First-principles data

bare Rh(111), surface Rh atom (bonded to 9 Rh, and to Cl of the adsorbate; 0.1 Å above the adsorbate-free surface's top heavy atom; one of 2 alike) beside intact adsorbed SiMeCl3, coverage 1.01 per nm² by r²SCAN ΔSCF on r²SCAN+rVV10 geometries (remark: its lab check passed, but had no case like this; at best metastable, as a reacted form is lower) -> BE(Rh 3d5/2) relative to the Fermi edge with single-line experimental calibration 306.83 eV, XPS chemical shift of Rh 3d5/2 from the substrate component -0.39 eV, initial-state contribution to the Rh 3d5/2 core-level shift relative to the substrate peak -0.44 eV, final-state contribution to the Rh 3d5/2 core-level shift relative to the substrate peak 0.05 eV